When D022 NbNi3 (r²SCAN geometry) is calculated with hybrid DFT (HSE06), the mean Fermi velocity is 6.47 ×10⁵ m/s. When YRh3Si2 (space group P6/mmm) (r2SCAN structure) is calculated with hybrid DFT (HSE06), the mean Fermi velocity is 10.1 ×10⁵ m/s.